We ran LDA on SrZrO₃ (perovskite, 8 f.u. cell, 1 Cd in place of Sr) (relaxed to zero stress, space group Pm, pseudocubic lattice a ≤ b ≤ c) (remark: the same calculation in PBEsol on the r2SCAN+rVV10 structure missed its lab check) and found that its high-frequency dielectric constant along a is 4.73, its high-frequency relative permittivity ε_∞ in the b direction is 4.83 and its ε_∞ along c is 4.73.
When perovskite BaZrO3 with 1 La for Ba and 1 Li for Ba in 8 formula units (lowest arrangement found, stress-free, space group Pm, pseudocubic axes a ≤ b ≤ c) is calculated with LDA (remark: the same calculation in PBEsol on the r2SCAN+rVV10 structure missed its lab check), the high-frequency dielectric constant along a is 4.88, the high-frequency relative permittivity ε_∞ in the b direction is 4.86 and the ε_∞ along c is 4.89.
When a perovskite (BaTiO₃)_8 cell with 1 H inserted interstitially and Sc occupying 1 of the Ti positions (stress-free P1 cell, most stable ordering found, pseudocubic frame with a ≤ b ≤ c) is calculated with PBEsol on r2SCAN+rVV10 geometries (remark: this method missed its lab check), the high-frequency dielectric constant along a is 5.75, the high-frequency relative permittivity ε_∞ in the b direction is 5.56 and the ε_∞ along c is 5.45.
We ran PBEsol on V/N co-substituted rutile TiO₂ (1 Ti-site V and 1 O-site N per 16 f.u.) (lowest-energy configuration in the search, zero-stress geometry, symmetry Cm, a ≤ b along the parent rutile axes) (remark: the same calculation in PBEsol on the r2SCAN+rVV10 structure missed its lab check) and found that its high-frequency dielectric constant along a is 7.43, its high-frequency relative permittivity ε_∞ in the b direction is 7.43 and its ε_∞ along c is 8.73.
We ran PBEsol on r2SCAN+rVV10 geometries on the perovskite phase of NaTaO₃ (film orientation: (111), biaxial strain: -2%, SG: P21/c, axes: pseudocubic, a ≤ b ≤ c) (remark: this method missed its lab check) and found that its high-frequency dielectric constant along a is 5.27, its high-frequency relative permittivity ε_∞ in the b direction is 5.26 and its ε_∞ along c is 5.26.
When antimony- and lithium-doped TiO₂ anatase (3 Sb and 1 Li in place of titanium in 16 formula units) (lowest in energy of the arrangements tried, cell shape and volume relaxed, space group C2, parent anatase cell axes with a ≤ b) is calculated with PBEsol on r2SCAN+rVV10 geometries (remark: this method missed its lab check), the high-frequency dielectric constant along a is 5.78, the high-frequency relative permittivity ε_∞ in the b direction is 5.78 and the ε_∞ along c is 5.54.
We ran PBEsol on a (111) superlattice composed of the perovskites CaTiO₃ and CaHfO₃ (cation planes per layer: 3/1, stress: 0, space group: P21/c, axes: pseudocubic, a ≤ b ≤ c) (remark: the same calculation in PBEsol on the r2SCAN+rVV10 structure missed its lab check) and found that its high-frequency dielectric constant along a is 5.73, its high-frequency relative permittivity ε_∞ in the b direction is 5.74 and its ε_∞ along c is 5.74.
We ran LDA on Ruddlesden-Popper Sr4Ti3O10 with 1 Ba for Sr in 2 formula units (stress-free, space group Amm2, the ideal Ruddlesden-Popper cell's axes a ≤ b) (remark: the same calculation in PBEsol on the r2SCAN+rVV10 structure missed its lab check) and found that its high-frequency dielectric constant along a is 5.81, its high-frequency relative permittivity ε_∞ in the b direction is 5.81 and its ε_∞ along c is 5.56.